First-principles data

[rigid-ion Morse (force field)] ordered Sn0.25Si0.75O2 [P3]: frequency of the highest optical mode at Γ in the computed cell = 1082 cm-1
[PET-OMat-S (machine-learned potential)] SnZn3S4 [P-43m]: frequency of the highest optical mode at Γ in the computed cell = 302.3 cm-1
[SevenNet-l3i5 (machine-learned potential)] Co8Fe3Ru3Ni2 [Fmm2]: frequency of the highest optical mode at Γ in the computed cell = 322.1 cm-1
[SevenNet-l3i5 (machine-learned potential)] Sr2SiGeS6 [Fm-3m]: frequency of the highest optical mode at Γ in the computed cell = 344.7 cm-1
[PET-OMat-S (machine-learned potential)] Sr2SnP2 [Cmc21]: frequency of the highest optical mode at Γ in the computed cell = 285.2 cm-1
[SevenNet-l3i5+D3(BJ) (machine-learned potential)] LaAlNb2O8 [P2]: frequency of the highest optical mode at Γ in the computed cell = 786.1 cm-1
[optB88-vdW] TlInZrBr6 [R3]: frequency of the highest optical mode at Γ in the computed cell = 221.5 cm-1, enthalpy of mixing ΔH_mix from the R-3 end members Tl2ZrBr6 and In2ZrBr6 = 0.087 meV atom⁻¹
[PET-OMat-S+D3(BJ) (machine-learned potential)] Na3Cu3P2Se8 [P1]: frequency of the highest optical mode at Γ in the computed cell = 403.1 cm-1
[GGA-PBEsol] InGa3As2Sb2 [Fmm2]: frequency of the highest optical mode at Γ in the computed cell = 239.0 cm-1, enthalpy of mixing ΔH_mix from the P-4m2 end members Ga2AsSb and In2AsSb = 8.118 meV atom⁻¹
[GGA-PBEsol] thortveitite (Sc2Si2O7): frequency of the highest optical mode at Γ in the computed cell = 1136 cm-1
[SevenNet-l3i5 (machine-learned potential)] Cs6AgAu3I2 [C2]: frequency of the highest optical mode at Γ in the computed cell = 60.17 cm-1, enthalpy of mixing ΔH_mix from the C2/c end members Cs3Au2I and Cs3Ag2I = -1.783 meV atom⁻¹
[PET-OMAD-S+D3(BJ) (machine-learned potential)] Sn2BiSbSe4S [Cm]: frequency of the highest optical mode at Γ in the computed cell = 202.2 cm-1
[EAM (force field)] ordered Mo0.5W0.5Pt [C2/m]: frequency of the highest optical mode at Γ in the computed cell = 181.3 cm-1, enthalpy of mixing ΔH_mix from the Pmma end members MoPt and WPt = -2.402 meV atom⁻¹
[rigid-ion Morse (force field)] CaSn4O9 [C2] (remark: doubtful: it relaxed to a cell whose proportions differ from the given one's by over 8%): frequency of the highest optical mode at Γ in the computed cell = 865.5 cm-1
[rigid-ion Morse (force field)] Sr3CaSn2O8 [Amm2]: frequency of the highest optical mode at Γ in the computed cell = 888.4 cm-1
[PET-OMat-S (machine-learned potential)] Ca2La2Ir8As5P3 [Imm2]: frequency of the highest optical mode at Γ in the computed cell = 343.3 cm-1
[r²SCAN] InAlPSb [Cm]: frequency of the highest optical mode at Γ in the computed cell = 363.6 cm-1
[PET-OMat-S (machine-learned potential)] Ti5Ni4Pd2Al [Imm2]: frequency of the highest optical mode at Γ in the computed cell = 331.3 cm-1, enthalpy of mixing ΔH_mix from the Immm end members Ti5Ni6Al and Ti5Pd6Al = 19.30 meV atom⁻¹
[MACE-MPA-0 (machine-learned potential)] BaCaAl4Se4Te4 [C222]: frequency of the highest optical mode at Γ in the computed cell = 377.2 cm-1
[PET-OMAD-S (machine-learned potential)] CsRbGeCl3Br [Amm2]: frequency of the highest optical mode at Γ in the computed cell = 247.7 cm-1
[LDA+U] RbKNaCuF6 [F-43m]: frequency of the highest optical mode at Γ in the computed cell = 542.4 cm-1, largest single-site spin moment (m_max) = 1.115 μ_B
[vdW-DF3-opt2] Li2ZnHfS4 [P-42m]: frequency of the highest optical mode at Γ in the computed cell = 368.6 cm-1
[PET-MAD-S 1.6 (machine-learned potential)] Pt10CuAg [Cm] (remark: doubtful): frequency of the highest optical mode at Γ in the computed cell = 215.4 cm-1, enthalpy of mixing ΔH_mix from the Amm2 end members Pt5Cu and Pt5Ag = 3.350 meV atom⁻¹
[SevenNet-l3i5 (machine-learned potential)] HfS3, two-dimensional structure: frequency of the highest optical mode at Γ in the computed cell = 485.2 cm-1
[GGA-PBEsol] Ba2UMnS5O [I4mm]: frequency of the highest optical mode at Γ in the computed cell = 573.5 cm-1, largest single-site spin moment (m_max) = 3.563 μ_B
[MACE-MPA-0 (machine-learned potential)] CoNiIn12 [I4/mmm]: frequency of the highest optical mode at Γ in the computed cell = 167.5 cm-1, enthalpy of mixing ΔH_mix from the P4/mmm end members NiIn6 and CoIn6 = -1.020 meV atom⁻¹
[MACE-MPA-0 (machine-learned potential)] Cd5STeSe3 [Cm]: frequency of the highest optical mode at Γ in the computed cell = 196.3 cm-1
[GGA-PBEsol] RbGa2F7 [Cmmm]: frequency of the highest optical mode at Γ in the computed cell = 545.1 cm-1
[MACE-MPA-0 (machine-learned potential)] Sr2CuSO2 [Immm]: frequency of the highest optical mode at Γ in the computed cell = 443.5 cm-1
[GGA-PBEsol] Cs3TlCd2Ti2O8 [P-4]: frequency of the highest optical mode at Γ in the computed cell = 762.7 cm-1, median optical transition energy E_med = 6.978 eV
[SevenNet-0 (machine-learned potential)] Be4SO3 [Imma]: frequency of the highest optical mode at Γ in the computed cell = 875.3 cm-1
[SevenNet-0+D3(BJ) (machine-learned potential)] Sb2Si2O7 [C2/m] (remark: doubtful: it relaxed to a cell whose proportions differ from the given one's by over 8%): frequency of the highest optical mode at Γ in the computed cell = 1002 cm-1